(2×2)-O_fcc/Ir(111) at θ_O = 0.25, C atom (in C3H5O; bonded to 2 H and 2 C) of reacted EtCOOH (split into C3H5O (on Ir and O) and OH (on Ir)), at a coverage of 0.98/nm² / r2SCAN on r2SCAN+rVV10 geometries (remark: other products may be lower) / net Bader charge of the carbon atom in the ground state: 0.04 e / Bader charge of C with the core hole (hole charge included): -1.08 e / extra electrons in the adsorbate's Bader volumes with the core hole relative to the ground state (overestimate of charge transfer): 0.49
pristine Ru(0001), Ta atom (bonded to 5 Cl, and to 3 Ru of the surface) of intact adsorbed TaCl5, at a coverage of 0.99/nm² / r2SCAN ΔSCF on r2SCAN+rVV10 geometries (remark: its lab check passed, but had no case like this; its calibration, in a metal, may not carry over; less sure for a transition metal in a compound) / Ta 4f7/2 BE (vs. EF, one-point calibration to experiment): 24.08 eV